We ran LAK on r2SCAN geometries on an O atom (bonded to 3 In and 1 Ga; 2.92 Å from the defect) at interstitial H (charge +1; as a hydroxyl; nearest metals In at 2.5 Å, In at 2.7 Å, Ga at 2.7 Å, Ga at 2.9 Å and In at 3.1 Å) in am-InGaZnO$_{4}$ (remark: such values missed their lab check; a learned potential made the glass) and found that its quadrupole coupling C_Q of ¹⁷O is -1.35 MHz.